Computed values

formula, symmetry, system, functional, remark, result, measured
BaAg2AlSe4 (barium silver aluminum selenide), I222, -, HSEsol, -, N(E) within ~0.2 eV of E_F 0.269 states/eV per atom, -
BaSrLaTaO6, Cm, -1.5% uniaxial strain along [001], PBEsol, doubtful, direction-averaged hole mass m_h (harmonic mean) 3.284 mₑ, -
Ba2YAuO6 (barium yttrium gold oxide), P4/mmm, P4/mmm order with 33% unlike pairs, HISS, doubtful: it includes the strain energy of another functional's geometry, ΔE relative to the Fm-3m configuration 287.5 meV per atom, -
TiPtTe4, P2/m, -, LDA, -, volume 25 Å^3/atom, -
inverse perovskite Ti3InN, -, -2.4% uniaxial strain along [001], LDA, -, E(ε) − E(0) 2.001 meV per atom; uniaxial stress σ (positive in tension) -2.882 GPa, -
Sc4In2GaN7 (scandium indium gallium nitride), I4mm, +1.6% uniaxial strain along [001], r2SCAN, -, volume 12 Å^3/atom, -
Mo2Ir3Co3, Pm, -, MS2, -, net spin moment 0.4 μB per atom, -
MoRuIrO6 (molybdenum ruthenium iridium oxide), P3m1, -, r2SCAN, -, N(E) within ~0.4 eV of E_F 0.264 states/eV per atom; degree of spin polarisation around E_F 0.97 %; maximum spin magnetic moment on a single atom 1.739 μB, -
KGaBr6 (potassium gallium bromide), P1, -, LDA, -, calculated band gap E_g 2.0 eV, -
Cu2FeSnS4 (copper iron tin sulfide), Fmm2, -, LDA, -, net spin moment 0.0 μB per atom, -
Co3Ni intermetallic, P63/mmc, -0.8% uniaxial strain along [1-100], PBEsol, -, volume 10 Å^3/atom, -
FePSe, P21/c, +0.75% uniaxial strain along [001], GAM, -, calculated band gap E_g 0.3 eV, -
HfTiO4 (hafnium titanium oxide), I-4m2, -, HSE06, -, calculated band gap E_g 3.8 eV, "HfTiO4 (orthorhombic, Pbcn): optical gap 3.42 eV (nanostructure, nanocrystalline sputtered film, allowed indirect transition, optical transmission)"
1T-Lu2CCl2, P-3m1, -, rVV10, -, ΔH_f -1.7 eV atom⁻¹, -
Hf4TeSe3, Cc, Cc order with 38% unlike pairs, PBEsol, -, ΔH_f -1.1 eV atom⁻¹, -
MnPt7Si2 (manganese platinum silicide), I4/mmm, -1% uniaxial strain along [001], SOGGA, -, N(E) within ~0.2 eV of E_F 0.444 states/eV per atom; degree of spin polarisation around E_F 10.56 %; maximum spin magnetic moment on a single atom 3.751 μB, -
TiSi2O6, C222, at 5 GPa, PBEsol, doubtful, direction-averaged hole mass m_h (harmonic mean) 1.985 mₑ, -
SrIr2Si2 (strontium iridium silicide), I4/mmm, -, WC, -, N(E) within ~0.2 eV of E_F 0.276 states/eV per atom, -
BiNi8CuSn2 intermetallic, P3m1, -, r2SCAN, -, theoretical density 10.37 g/cc; average nearest-neighbor distance 2.532 Å; cell length a 4.192 Å; unit-cell parameter c 10.31 Å; average Bi-site bond length (8 nearest neighbors) 2.583 Å, -
CdSiP2, I-42d, -1.5% biaxial strain in the (001) plane, LDA, -, direction-averaged hole mass m_h (harmonic mean) 0.272 mₑ, "unstrained CdSiP2 (chalcopyrite, I-42d): hole mass 0.7 m_e"
V9O17, P-1, "+1.5% biaxial strain in the (001) plane, other dimensions held", PBEsol, -, calculated band gap E_g 0.0 eV, -
LaPtAlO6 (lanthanum platinum aluminum oxide), P312, -, PBEsol, -, N(E) within ~0.2 eV of E_F 0.881 states/eV per atom, -
SiBr4, C2/c, at 8 GPa, revTPSS, -, direction-averaged hole mass m_h (harmonic mean) 1.214 mₑ, -
Sc2CoGa2 intermetallic, Amm2, -, PBEsol, -, ΔH_f -0.6 eV atom⁻¹, -
BeCdGe2P4, I-4, -, r2SCAN, -, volume 20 Å^3/atom, -
C12H8AgN5O3, C2, -, rVV10, -, calculated E_g (direct) 1.589 eV, -
Fe8Al2Si (iron aluminum silicide), C2/m, spins ferromagnetic, PBEsol, -, "cell length a 11.61 Å; unit cell dimension b 3.916 Å; unit-cell parameter c 6.126 Å; theoretical density 7.318 g/cc; average nearest-neighbor distance 2.381 Å; ∠(a, c) of the conventional cell 120.5 °", -
Hf9Cd3CN2, P-3m1, -, PBEsol, -, N(E) within ~0.4 eV of E_F 0.506 states/eV per atom, -
HfZrSn2S8 (hafnium zirconium tin sulfide), C2/m, "+2.4% biaxial strain in the (001) plane, other dimensions held", r2SCAN, -, "E(ε) − E(0) 8.726 meV per atom; average in-plane normal stress (+ tensile, − compressive) 2.420 GPa", -
Ti2CrCN2, Fmm2, at 8 GPa, r2SCAN+rVV10, -, calculated band gap E_g 0.0 eV, -
RuCo6Ag3, P3m1, -, MACE-MPA-0 (machine-learned potential), -, polycrystalline shear modulus in the Voigt-Reuss-Hill approximation 60.90 GPa; E_VRH 161.1 GPa; second-order elastic constant C11 278.3 GPa; second-order elastic constant C12 130.8 GPa; second-order elastic constant C13 77.67 GPa; second-order elastic constant C33 248.0 GPa, -
Ni2ZrSnO6 (nickel zirconium tin oxide), R3, spins alternating (0001) planes, optB88-vdW, doubtful: it includes the strain energy of another functional's geometry, E − E(FM start) -59.15 meV per Ni atom, -